Crystal & Symmetry & Functional & Remark & Energy of mixing from AlCo2Ni and AlRh2Ni in the P4/mmm structure [meV/atom] \\
\hline
Al$_2$CoRh$_3$Ni$_2$ & Fmmm & PET-OMat-S (machine-learned potential) & doubtful: the cell and its end members may not have kept one structure & 21.98 \\